Computed values

| Crystal | Space group | Case | Theory | Result |
|---|---|---|---|---|
| Ba2GeTe2Se2 | P21/m | Ba-site vacancy, 2e site at (0.23, 0.25, 0.56), most favorable growth conditions for the defect | r2SCAN+rVV10 with HSE06 band edges | defect formation energy E^f for a mid-gap Fermi level 1.07 eV |
| Cu4MgY5 | P4/mmm | (0 0 1) surface, outermost layer Mg, subsurface Y | r²SCAN | work function Φ 3.35 eV |